{"compound": "Zn8S3Se5", "space_group": "R3m", "method": "GGA-PBEsol", "cell volume per atom [Å³ per atom]": 21.1}
{"compound": "Mo2WVSi8", "space_group": "Pmmm", "method": "HSEsol", "cell volume per atom [Å³ per atom]": 12.9}
{"compound": "Ag5Pt3", "space_group": "R-3m", "method": "OFR2", "cell volume per atom [Å³ per atom]": 15.9}
{"compound": "PbIn2Br6", "space_group": "R3", "method": "vdW-DF3-opt2", "cell volume per atom [Å³ per atom]": 32.5}